Compound; Symmetry; System; Method; Remark; Result
monoclinic Al2 Be1 Mg1 N6 Si2; Pc; -; r²SCAN; -; bulk modulus 203 GPa
monoclinic CuGa3O5 (copper gallium oxide); C2/m; -; r²SCAN+U+rVV10; -; average volume per atom 10.7 Å3/atom
rhombohedral Lu-Y-Mg compound LuY12Mg45; R3m; -; r²SCAN; -; bulk modulus 43 GPa
trigonal Ti2Hg2O (titanium mercury oxide); P-3m1; -; r²SCAN; -; calculated E_g 0.00 eV
orthorhombic PrIr2B2 (praseodymium iridium boride); Fddd; -; r²SCAN; -; ΔE_f -0.82 eV/atom
triclinic Al13 Ga8 Li8 Mg2 N31 Si1 Sr8; P1; -; r²SCAN; -; formation energy with respect to competing phases 45 meV atom⁻¹
monoclinic Ga2 O7 Si2; C2/c; (11-1) face; r²SCAN; -; surface energy 0.88 J/m^2
trigonal Sb2 Sn5 Te2; P-3m1; -; HSE06; -; calculated E_g 0.00 eV
monoclinic CaNdGa3O7 (calcium neodymium gallium oxide); P2_1; -; HSE06 with spin-orbit coupling where it matters, over all directions; without spin-orbit coupling; m_e* 0.41 m₀
cubic Be3 O12 Si3 Zn4; P-43n; (221) face; r²SCAN; may be polar; surface energy 1.10 J/m^2
orthorhombic Ba3PtTe2 (barium platinum telluride); Fddd; -; r²SCAN; -; bulk modulus 33 GPa
Ti8C7; P-3m1; -; r²SCAN; the magnetic order is undecided; "site magnetic moment (max.) 0.26 μB; saturation magnetization 0.08 T; magnitude of the spin polarization at the Fermi level 3 %; energy of the lowest non-ferromagnetic order relative to the ferromagnetic state 0.0 meV per magnetic atom"
orthorhombic plumbous oxide; Imma; (011) face; r²SCAN; -; IP 5.13 eV
Zn7GeRuMo15O56; P1; -; r²SCAN; the magnetic order is undecided; "site magnetic moment (max.) 0.95 μB; saturation magnetization 0.02 T; energy of the lowest non-ferromagnetic order relative to the ferromagnetic state -0.1 meV per magnetic atom"
tetragonal As2 Au1 In3 Te2; P-4m2; -; r²SCAN; -; "shear modulus 21 GPa; elastic modulus 55 GPa"
orthorhombic Ta-Co-Ga-Al compound Ta3Co6Ga2Al; Immm; -; r²SCAN; -; "shear modulus 111 GPa; elastic modulus 285 GPa"
Pb3UO6; C2/c; -; PBEsol; -; "shear modulus 22 GPa; elastic modulus 55 GPa"
monoclinic Mg4ZnO5 (magnesium zinc oxide); C2/m; -; r²SCAN; -; r2SCAN electronic dielectric constant 3.28
NaLuSc2In2Se6; Cmcm; -; r²SCAN+rVV10; -; "crystallographic density D_x 5.48 g cm⁻³; formation energy with respect to competing phases 51 meV atom⁻¹; cohesive energy 4.50 eV/atom"
tetragonal AlTa52Se27 (aluminum tantalum selenide); I4; -; r²SCAN+D4; -; "crystallographic density D_x 9.79 g cm⁻³; formation energy with respect to competing phases 73 meV atom⁻¹; total density of states (TDOS) at E_F 0.62 per eV per atom"
triclinic Ba6VMo5O24 (barium vanadium molybdenum oxide); P-1; -; r²SCAN+U; -; "shear modulus 25 GPa; elastic modulus 66 GPa"
Li4Mg24Zn8Hf3O40; P1; -; r²SCAN; -; ΔE_f -2.67 eV/atom
orthorhombic PbNb2Mo4S12 (lead niobium molybdenum sulfide); Pnnm; -; r²SCAN+rVV10; -; "crystallographic density D_x 4.79 g cm⁻³; formation energy with respect to competing phases 15 meV atom⁻¹; cohesive energy 5.13 eV/atom"
monoclinic Sc5Se6 (scandium selenide); C2/m; -; r²SCAN; -; bulk modulus 72 GPa